Calculated properties

Q: What does rev-vdW-DF2 give for the reaction Si2H6* → 2 SiH3* on Si-terminated tetragonal MoSi2(112) precovered with 4.0 N(CH3)2 per nm² (periodic surface cell of 1.24 square nanometres) (remark: the barrier may be too high, as the path starts above the reactants' lowest state)?
A: The Si···Si distance in the TS, breaking bond is 2.63 Å, the modulus of the imaginary harmonic frequency of the transition structure on a rigid slab is 169 cm⁻¹, the Bader charge on the adsorbate in the transition state (net) is -0.02 e and the zero-point vibrational energy correction to the forward reaction barrier is 0.01 eV.